boron thiophosphate [I222, no. 23], Ge substituting for P, 16.7% Ge substitution by PBE+D3(BJ) (remark: doubtful) => net μ_spin per cell 0.407 Bohr magnetons, largest single-site spin moment (m_max) 0.029 Bohr magnetons